Task: estimate the ωB97M-V/SMD//B3LYP-D4 result for the cleavage of the Si–Ge bond by aqueous F⁻ in the SiH2(GeH3)-GeH3 cluster model of SiGe (plus 2 explicit H2O, etchant conc. 1 M, proceeding associatively) (remark: this method missed its lab check).
Answer: ΔE_el(separated reactants → product complex) -77.0 kJ/mol

Q: What does HSE06 hybrid DFT give for the Y–Zr complex (Y_Al–Zr_Al) in alpha-aluminum(III) oxide (most stable configuration of each charge state) (remark: the supercell may bias an open shell's anisotropy; not checked against measurements)?
A: The CTL (+1/0) referenced to the valence band edge, cell volume changed hydrostatically by -1.5% is 6.066 eV, the CTL (+1/0) referenced to the valence band edge, cell volume changed hydrostatically by +1.5% is 5.951 eV, the ε(+1/0) − E_VBM at -2% biaxial (001) strain is 6.079 eV, the ε(+1/0) − E_VBM at +2% biaxial (001) strain is 5.708 eV, the CTL (+1/0) from the valence band edge at -1% strain, [100] uniaxial loading, most favourable orientation is 6.019 eV and the CTL (+1/0) from the valence band edge at +1% strain, [100] uniaxial loading, most favourable orientation is 5.955 eV.

Q: What does harmonic transition-state theory on RPBE//rev-vdW-DF2 give for the dissociation of adsorbed HCOOH into adsorbed COOH and H on Rh(211) at an EtCp precoverage of 1.7 nm⁻² (simulation cell of 1.78 nm² in the surface plane)?
A: The lg(k_fwd/s⁻¹) at 200 °C is 11.1, the lg(k_fwd/s⁻¹) at 300 °C is 11.3, the lg(k_fwd/s⁻¹) at 400 °C is 11.5 and the log10 of the reverse rate constant in s⁻¹ at 300 °C, per site at unit coverages is 5.0.

Task: estimate the r²SCAN ΔSCF on r²SCAN+rVV10 geometries result for a surface Br atom (bonded to Ga of the adsorbate; 2.7 Å above the adsorbate-free surface's top heavy atom) beside reacted GaMe3 (split into C2H6BrGa (with Br from the slab, with no bond to the surface) and CH3 (on Si)) on Si(100)-(2×1):Br with Br–Si–Si–Br dimers (surface coverage 0.85 nm⁻²) (remark: its lab check passed, but had no case like this; other products may be lower).
Answer: BE(Br 3d5/2) relative to E_vac of the surface prior to adsorption (single-line experimental calibration) 74.02 eV

Q: What does DFT (PBEsol) give for indium- and tungsten-doped TiO2 anatase (2 In and 1 W in place of titanium in 16 formula units) (most stable of the configurations tested, unstressed, C2 space group, axes in the ideal anatase setting with a ≤ b) (remark: the same calculation in PBEsol on the r2SCAN+rVV10 structure missed its lab check)?
A: The aa component of the electronic dielectric tensor is 6.30, the high-frequency dielectric constant along b is 6.30 and the cc component of the high-frequency dielectric tensor ε_∞ is 5.81.

Task: estimate the ωB97M-V/SMD//B3LYP-D4 result for the aqueous-phase HF plus H3O⁺ step cleaving the Ge-Ge bond of Ge(GeH3)3-GeH3 (cluster representation of germanium) (3 additional explicit water molecules, 1 M preassociated etchant, direct pathway without an adduct, not the lowest pathway found) (remark: this method missed its lab check; ωB97M-V's barriers for Ge and SiGe are far above those from measured etch rates).
Answer: ΔG‡(25 °C, largest rise from reactants or any earlier minimum) 180.0 kJ/mol

Q: What does G0W0@ωB97X-D3(BJ)//ωB97X-D3(BJ) give for gaseous BBr3(thf) (name: tribromo(tetrahydrofuran)boron) (remark: not checked against measurements)?
A: The ionization energy of occupied level 24, counted from the highest, degenerate levels grouped is 26.6 eV and the ionization energy of occupied level 25, counted from the highest, degenerate levels grouped is 34.2 eV.

Q: What does ωB97M-V//ωB97X-D3(BJ) give for the gas-phase dissociative ionization e⁻ + Zr(vinyl)(NMe2)3 → Zr(NMe2)3⁺ + C2H3 + 2 e⁻ (remark: not checked against measurements)?
A: The thermochemical threshold E_th(0 K) is 8.78 eV.

Task: estimate the r²SCAN+rVV10 result for a suspended 6-cation-layer-thick TiO2 membrane cut parallel to the (101) plane of anatase (I41/amd) (2×1 cell, bare, 2 Ga on Ti sites and 1 O vacancy per 39 Å² cell, dopants in the outermost cation layer) (remark: not checked against measurements).
Answer: solution energy (taking up β-Ga2O3 and giving off rutile TiO2) 0.618 eV per Ga and change in vacuum-level offset upon doping (face nearer the dopants minus far face) -0.45 eV

Task: estimate the r2SCAN meta-GGA result for an O atom (bonded to 3 In and 1 Zn; 2.94 Å from the defect) at interstitial H (charge -1; as H on metal; nearest metals Zn at 1.7 Å, In at 1.9 Å, Zn at 2.2 Å, Zn at 3.3 Å and Zn at 3.3 Å) in amorphous oxide with a metal composition of In:Ga:Zn = 5:1:6 (remark: such values missed their lab check; a learned potential made the glass; usually not the lowest form at this charge).
Answer: ¹⁷O quadrupole coupling constant (C_Q) -1.72 MHz and electric field gradient asymmetry parameter 0.58

Q: What does r²SCAN+rVV10 on rescaled rev-vdW-DF2 geometries give for outward N diffusion at the Si/Ti-terminated (131) facet of C54-TiSi2 (axes a < b < c, the most weakly bound atom of an adsorbed layer of 5.4 N atoms/nm² (4 per cell), with the others left on the surface, from its most stable site 2.15 to 4.3 Å deep to that up to 2.15 Å deep) (remark: not checked against measurements)?
A: The energy barrier for the entire pathway, neglecting zero-point vibrational energy is 1.39 eV.

Q: What does r²SCAN with a full core hole give for the mean spectrum of 8 random O atoms in a-InGaO (In:Ga = 1:2) (defect-free, melt-quenched sample 3, broadened by 1 eV, energy scale aligned to the experimental peak of ZnO) (remark: not checked against measurements; a learned potential made the glass)?
A: The oxygen K-edge photoabsorption cross section at peak 1 of 2 is 0.86 Mb and the O K-edge XAS peak cross-section (peak 2 of 2) is 0.82 Mb.

Q: What does HSE06 on r²SCAN geometries give for an O atom (bonded to 3 In; to 4 In without the defect; 1.87 Å from the defect) at interstitial H (charge +1; as a hydroxyl; nearest metals In at 2.6 Å, In at 2.7 Å, In at 2.7 Å, In at 2.8 Å and In at 2.8 Å) in a-InZnO (In:Zn = 5:1) (remark: such values missed their lab check; a learned potential made the glass)?
A: The ¹⁷O quadrupole coupling constant (C_Q) is 4.36 MHz.

Task: estimate the r²SCAN+rVV10//rev-vdW-DF2 result for the dissociation of adsorbed SiHF2 into adsorbed SiHF and F on Ir(100) (remark: not checked against measurements).
Answer: ΔE_r (each adsorbed species calculated separately) 0.57 eV

Task: estimate the r²SCAN with HSE06 band edges result for a substitutional Ru impurity at the Zr site (Ru_Zr) in zircon (ZrSiO4) (remark: such peaks were too low in GaN).
Answer: vertical emission energy for radiative electron capture by the 0 state 2.35 eV

Task: estimate the r2SCAN meta-GGA result for a vacancy of O next to interstitial H in α-quartz GeO2 (P3121) (charge -1, C2 symmetry, local vibrational mode: the 4th highest of 4, in a phonon gap) (remark: its lab check passed, but had no case like this; the structure may be metastable in r2SCAN).
Answer: wave number within the harmonic approximation 399 cm⁻¹ and ¹⁸O-labelled mode wavenumber in the harmonic approximation (label replacing one ¹⁶O at 0.97 Å from the H of the defect) 391 cm⁻¹

Q: What does HSE06-D3(BJ)//r²SCAN+rVV10 give for the reaction O-WF5* + H2S → O-WF4(SH)* + HF (co-reactant's ligand exchange; following O-H* + WF6 → O-WF5* + HF; the grafted W is bonded to one O of the surface) on SiO2(101) (α-cristobalite, 4.9 single silanols/nm²) (periodic cell with a 1.63 nm² cross section) (remark: not checked against measurements)?
A: The binding energy of the reactant to the surface (negative if bound) is -0.43 eV, the overall reaction energy ΔE (isolated reactants → isolated products) is 0.53 eV, the ΔE from infinitely separated reactants to infinitely separated products for the best of the sites tested is 0.42 eV, the ΔE_rxn from separated reactants to products still adsorbed on the surface is 0.10 eV and the E_des of the gas-phase product is 0.44 eV.

Task: estimate the r²SCAN with semicore states result for a Zn atom (bonded to 4 O at 1.94 to 2.17 Å) in amorphous In-Ga-Zn oxide (In:Ga:Zn = 2:1:3) (defect-free, quenched sample 7) (remark: such values missed their lab check; a learned potential made the glass).
Answer: ⁶⁷Zn quadrupole coupling C_Q (eQV_zz/h) 32.1 MHz

Task: estimate the r²SCAN ΔSCF on r²SCAN+rVV10 geometries result for a C atom (bonded to O and 2 C; one of 2 alike) of intact adsorbed acetylacetone (enol) on amorphous HfO2 with 6.7 OH per nm² (coverage 0.84 per nm²) (remark: not checked against measurements; one small patch, and a learned potential made the glass; less sure, as electrons probably drifted into a level that the hole pulls down).
Answer: ΔE_B C 1s vs. gas-phase Hacac C bonded to O and 2 C (C–O 1.25 Å, C–C 1.43–1.50 Å) -0.57 eV and final-state (screening) part of the C 1s shift (relative to C bonded to O and 2 C in gaseous Hacac, C-O 1.25 Å, C-C 1.43 to 1.50 Å) -1.35 eV

Q: What does r2SCAN meta-GGA give for an In atom (bonded to 5 O; 3.95 Å from the defect) at an O vacancy holding one H (charge +1; as H on metal; the missing O was bonded to 1 In and 2 Ga; nearest metals Ga at 1.8 Å, In at 2.2 Å, Ga at 2.5 Å, Ga at 3.4 Å and Ga at 3.8 Å) in amorphous In-Ga-Zn oxide (In:Ga:Zn = 2:3:1) (remark: such values missed their lab check, which had only other elements; a learned potential made the glass)?
A: The ¹¹⁵In quadrupole coupling C_Q (eQV_zz/h) is -308 MHz and the electric field gradient asymmetry parameter is 0.58.

Task: estimate the HSE06 hybrid DFT result for a substitutional Ni impurity at the Si site (Ni_Si) in zincblende Si0.5Ge0.5 (No. 216) (ordered alloy, ground-state structure in each charge state) (remark: the spin is unsure; not checked against measurements).
Answer: change in defect formation energy at -1.5% volumetric strain under hydrostatic deformation, charge state -1, Fermi level at the VBM -34 meV, change in defect formation energy at +1.5% volumetric strain under hydrostatic deformation, charge state -1, Fermi level at the VBM 27 meV, strain-induced change in formation energy of the defect in charge state -1 with the Fermi level at the valence band maximum, most favourable orientation, (001) biaxial strain of -2% -324 meV, strain-induced change in formation energy of the defect in charge state -1 with the Fermi level at the valence band maximum, most favourable orientation, (001) biaxial strain of +2% -355 meV, E_form(ε = -1%) − E_form(ε = 0), uniaxial σ ∥ [110], q = -1, E_F = E_V, lowest-energy orientation -135 meV and E_form(ε = +1%) − E_form(ε = 0), uniaxial σ ∥ [110], q = -1, E_F = E_V, lowest-energy orientation -117 meV

Task: estimate the HISS result for the N interstitial (N_i) in ordered Hf0.5Zr0.5O2 (No. 7) (total spin moment of 0 μB in the +5 charge state and 1 μB in the +4 charge state, with a metastable structure in the +4 charge state) (remark: one charge is never the lowest (negative U); an unsure charge correction; the carrier changes its orbital on the way; one vibration describes it poorly; a lower structure may be missing; from an extrapolated curve; such barriers missed their lab check, and real ones can be far lower).
Answer: classical barrier to electron trapping by the defect in charge state +5, from configuration-coordinate curves 0.01 eV

Task: estimate the r2SCAN meta-GGA result for F solute at the fcc Cu Σ3 (112)[1-10] STGB (on Cu sites, solute coverage 6.39 atoms/nm²) (remark: the solute changed the boundary's structure).
Answer: shortest fluorine-copper distance 2.00 Å, F solute Bader net charge -0.74 e and grain boundary expansion relative to the clean boundary, measured along the boundary normal 0.08 Å

Task: estimate the harmonic transition-state theory on rev-vdW-DF2 result for the reaction SiHCl3* → SiHCl2* + Cl* on Si-terminated TaSi2(10-12) precovered with 3.9 N(CH3)2 per nm² (1.53 nm² cell) (remark: this method missed its lab check on clean surfaces' barriers; the layer rearranges into a higher form than its reference, and a lower one may exist; the barrier may be too low, as DFT didn't follow the whole path).
Answer: log10 of the reverse rate constant in s⁻¹ at 300 °C, per site at unit coverages 3.4